1. H_i at the a-SiO2/a-InGaZnO4 interface (model no. 2), amorphous SiO2 layer, 0.9 Å away from interface 2, bonded to 1 oxygen when the charge is +1 and to 1 zinc when it is -1: HSE06 (remark: one site in one model; a metastable level; this method missed its lab check) thermodynamic charge-state transition energy (0/-1) measured from the valence band top of amorphous InGaZnO4 1.61 eV, depth of the (0/-1) defect level below the conduction band edge of amorphous InGaZnO4 1.02 eV, thermodynamic charge-state transition energy (0/-1) measured from the valence band top of amorphous SiO2 2.38 eV, depth of the (0/-1) defect level below the conduction band edge of amorphous SiO2 5.09 eV